Calculated properties

## melt-quenched amorphous InGaZnO₄ (quench rate 3 K/ps), O atom (bonded to 2 In and 1 Zn; 3.19 Å from the defect) at interstitial H (charge +1; as a hydroxyl; nearest metals Ga at 2.3 Å, Ga at 2.7 Å, In at 2.8 Å, Zn at 2.9 Å and In at 3.0 Å)
LAK on r2SCAN geometries results
remark: such values missed their lab check; a learned potential made the glass; includes a lasting rearrangement of the glass
C_Q(¹⁷O): 4.63 MHz